Simulation summary

Formula & Symmetry & Case & Functional & Remark & Result \\
\hline
melt-quenched amorphous InGaZnO$_4$ (quench rate 3 K/ps) & - & O atom (bonded to 2 In and 2 Ga; 3.96 Å from the defect) at an O vacancy holding two H (charge +2; as one H on metal and a hydroxyl; the missing O was bonded to 2 In and 2 Zn; nearest metals In at 2.1 Å, In at 2.1 Å, Zn at 2.2 Å, Zn at 2.5 Å and Ga at 3.4 Å) & r2SCAN meta-GGA & not checked against measurements; a learned potential made the glass; without the cell's charged background, about 0.2 eV higher per unit of positive charge; with the core hole its sign may differ & initial-state O 1s binding-energy shift (relative to its element's mean in the defect-free film) 0.56 eV; initial-state O 1s binding-energy shift (relative to the same atom without the defect) -0.17 eV \\
thermal ALD of Ni on Ni(111) from Ni(iPr-dad)2, then (CH3)2NNH2 & - & doses: 10 Pa for 2 s then 100 Pa for 10 s, with 5 s purges, iPr-dad: 1,4-diisopropyl-1,4-diazabutadiene & a mean-field microkinetic model on optB88-vdW//rev-vdW-DF2 (worse than guessing on published processes) & this model missed its lab check; the model has no sink for the precursor's carbon, so any that stays limits growth; saturation is unsure, as dense layers rebuild the surface; no growth of Ni, with solid C favoured; that may be false, as this functional puts deposition too far uphill & net Ni growth per cycle (100 °C) 0.00 atoms/nm²; net Ni growth per cycle (200 °C) 0.00 atoms/nm²; net Ni growth per cycle (300 °C) 0.00 atoms/nm²; net Ni growth per cycle (400 °C) 0.00 atoms/nm² \\
GaN & - & nearest-neighbor F$_\text{i}$–O$_\text{N}$ pair, charge 0, Cs symmetry, local vibrational mode: the 3rd highest of 5, mainly a stretch of Ga-F, in a phonon gap & r2SCAN meta-GGA & its lab check passed, but had no case like this & harmonic wavenumber 456 cm-1; harmonic wavenumber (72-site cell, one k-point) 454 cm-1; harmonic wavenumber (¹⁸O in place of ¹⁶O at the defect's O) 456 cm-1 \\
fluorine adatom on the (110) face of RuAl with both aluminum and ruthenium in the terminating layer & - & - & RPBE//rev-vdW-DF2 & the same calculation in rev-vdW-DF2 missed its lab check & adsorption energy (negative if bound) -4.18 eV; formation energy (against HF(g) and H2(g)) -0.50 eV \\
a 6-atom Fe cluster on monolayer 1T-HfS2 & - & - & r²SCAN+rVV10 & this method missed its lab check; reactions weren't searched for, so a lower one may exist & energy of a form that breaks surface bonds, relative to the lowest intact form -0.78 eV \\
β-Si3N4(0001) with 6.0 NH2 and 6.0 NH per nm² & - & band of the skeletal bend at C bonded to three C and N (mixed with the skeletal bend at Mo bonded to four N; rock of CH3 bonded to C; one mode per cell) at the reacting site after the step N-H* + Mo(NtBu)2(NMe2)2 → N-Mo(NtBu)2(NMe2)* + HNMe2, 1.5 nm² cell & DFT (PBEsol) & such values missed their lab check in r2SCAN+rVV10; the product may have lower forms & harmonic wavenumber 447 cm-1 \\
NbC & Fm-3m & Cd migration by the interstitial mechanism & r2SCAN meta-GGA & - & Bader charge of Cd (at the transition state) 0.43 e; magnetic moment of Cd (at the transition state) 0 μB; relaxation volume (at the transition state) 28.0 Å³; shortest Cd-C distance (at the transition state) 1.98 Å; shortest Cd-Nb distance (at the transition state) 2.33 Å \\
amorphous In-Zn-O with In:Zn = 2:1 & - & In atom (bonded to 6 O; 3.89 Å from the defect) at an O vacancy holding one H (charge -1; as H on metal; the missing O was bonded to 2 In and 2 Zn; nearest metals Zn at 1.8 Å, In at 1.8 Å, Zn at 2.3 Å, In at 2.3 Å and Zn at 3.3 Å) & r2SCAN meta-GGA & not checked against measurements; a learned potential made the glass; the structure isn't a minimum in HSE06; it may ionize in a larger cell; metals trap two of the electrons, and in HSE06 such forms are almost never as stable as charge +1; without the cell's charged background, about 0.2 eV higher per unit of positive charge; with the core hole its sign may differ & initial-state In 1s binding-energy shift (relative to its element's mean in the defect-free film) -0.10 eV; initial-state In 1s binding-energy shift (relative to the same atom without the defect) 0.03 eV \\
tetragonal-phase Hf$_{0.5}$Zr$_{0.5}$O$_2$ with space group P42/nmc & - & clamped to the polar phase's (101) plane at +3% biaxial strain, in its own lowest orientation, one quasi-random Hf16Zr16O64 cell & r²SCAN+rVV10 & the tetragonal cell is distorted, and is tetragonal only on average & mean in-plane stress (positive if tensile) 2.6 GPa \\
amorphous In-Ga-O with In:Ga = 1:2 & - & O atom (bonded to 1 In and 2 Ga at 1.85 to 2.15 Å), defect-free, quenched sample 3 & HSE06 on r²SCAN geometries & such values missed their lab check; a learned potential made the glass & quadrupole coupling C_Q of ¹⁷O 6.42 MHz \\
reaction Co(Me-amd)2* → Co(Me-amd)* + Me-amd* on Si-terminated CoSi2(111) precovered with 8.1 Cl per nm² & - & 1.49 nm² cell, Me-amd: N,N'-dimethylacetamidinate & harmonic transition-state theory on optB88-vdW//rev-vdW-DF2 & the same calculation in rev-vdW-DF2 missed its lab check on clean surfaces' barriers; the surface itself rearranges; the layer rearranges into a higher form than its reference, and a lower one may exist; only an estimate, as no saddle converged; may be too fast, as any rise to the separated fragments isn't counted & log10 of the reaction probability per collision from the gas (300 °C, if the layer doesn't block it) -18.7 \\
oxidation of the In–As bond in the InAs cluster model In(OH)$_2$(H$_2$O)-AsH$_2$ by H$_2$O$_2$ in aqueous solution & - & 1 further explicit water, etchant at 1 mol/L, multistep oxidation & LC-ωPBE-D3(BJ)/SMD//B3LYP-D4 & this method missed its lab check; includes the metal's uptake of water; the metal may hold too few waters & Gibbs energy of the reactant complex relative to the separated reactants (25 °C) -1.1 kJ/mol; Gibbs energy of the first transition state relative to the separated reactants (As-O forms and O-O breaks, 25 °C) 137.4 kJ/mol; Gibbs energy of the first intermediate relative to the separated reactants (with the bond whole and no new group other than water on the metal after the oxidant has split, 25 °C) -266.9 kJ/mol; Gibbs energy of the second transition state relative to the separated reactants (In-O forms, 25 °C) -255.4 kJ/mol; Gibbs energy of the second intermediate relative to the separated reactants (with the bond whole and a new group other than water on the metal after the oxidant has split, 25 °C) -254.8 kJ/mol; Gibbs energy of the third transition state relative to the separated reactants (In-As breaks, 25 °C) -244.1 kJ/mol \\